{"formula": "iridium thermal ALD on the Ir(211) surface by alternating Ir(CH2CHCH2)(CO)3 and O2 pulses", "case": "doses: 10 Pa for 2 s then 100 Pa for 10 s, with 5 s purges", "xc": "a mean-field microkinetic model on rev-vdW-DF2 (worse than guessing on published processes)", "remark": "this model missed its lab check; every site acts as a step edge in the model; the precursor already loosens a ligand as it lands; the model has no sink for the precursor's carbon, so any that stays limits growth; crowding rests on a rough rule; by-products leave only because the model's crowding weakens their binding; unlimited, CVD-like growth from an endless supply of gas, with solid C favoured", "net Ir growth per cycle (300 °C) [atoms/nm²]": 56}
{"formula": "IrCl(CO)3–purge–Si2H6–purge sequence for thermal ALD of IrSi on the Si-terminated IrSi(011) substrate (lattice constants b < a < c)", "case": "doses: 10 Pa for 2 s then 100 Pa for 10 s, with 5 s purges", "xc": "a mean-field microkinetic model on rev-vdW-DF2 (worse than guessing on published processes)", "remark": "this model missed its lab check; growth from the precursor alone may be false; the model has no sink for the precursor's carbon, so any that stays limits growth; some by-products' volatility is assumed; no growth of IrSi, with solid SiO2 favoured; that may be false, as this functional puts deposition too far uphill", "net Ir growth per cycle (200 °C) [atoms/nm²]": 0.077, "net Si growth per cycle (200 °C) [atoms/nm²]": 0.13}